First-principles data

Cd₃Hg₂SSe₄ (R3m, No. 160) by Stillinger-Weber (force field) -> volume 27.3 Å³ per atom
VPtS3Se (P3m1), spins alternating (10-10) planes by M06-SX -> calculated band gap 0.00 eV
Ca2Ag (I4/mcm) by BLYP -> density of states within about 0.2 eV of the Fermi level 0.802 states/eV per atom
Mg4ZnSe5 (R-3m) by N12 -> median energy of the optical transitions 5.101 eV
ZnGaAlS₄ (I4̄, No. 82) by r2SCAN -> lattice constant a 5.305 Å, lattice constant c 10.39 Å, density 3.298 g/cm³, mean distance to the nearest neighbour 2.276 Å
Pt2Ag5Au5 (Pmmm), +2% uniaxial strain along [010], other dimensions held by MS-B86bl -> density of states within about 0.4 eV of the Fermi level 0.391 states/eV per atom
NdRu₂CP (Cmcm, No. 63) by OFR2 -> net magnetic moment 0.61 μB per atom
Ca₂RhZnO₆ (C2/m, No. 12), at a pressure of 2.5 GPa by MGGAC -> net magnetic moment 0.30 μB per atom
β-WO₃ (Pbcn, No. 60), at a pressure of 12 GPa by HSE06 (remark: doubtful: the result may have an error that comes from the set-up or the analysis) -> mean electron effective mass 0.46 electron masses [measured: WO3 (P21/c) at ambient pressure: electron mass 0.9 m_e (298 K, approximate value)]
Eu₂CuAu₃Sn₄ (C222, No. 21), keeping the Eu₂CuAu₃Ge₄ lattice by PBEsol -> net magnetic moment 1.36 μB per atom
Cu₄AuSn (C2, No. 5) by HSE06 -> calculated band gap 0.00 eV
IrPtCuAl₆ (P4mm, No. 99) by MACE-MPA-0 (machine-learned potential) (remark: without LO-TO splitting) -> highest zone-center phonon frequency 341 cm⁻¹
Cu₂GaAsSe₄ (I4̄, No. 82) by PET-OMat-S+D3(BJ) (machine-learned potential) -> formation energy -0.17 eV per atom
CrP2 (P-6m2) by SevenNet-l3i5 (machine-learned potential) (remark: without LO-TO splitting) -> highest zone-center phonon frequency 596 cm⁻¹
ZrPdHg2 (P4/mmm) by RPA@r2SCAN -> formation energy -0.20 eV per atom
ScVSb (I4/mmm, No. 139) by PBEsol (remark: without LO-TO splitting) -> highest zone-center phonon frequency 275 cm⁻¹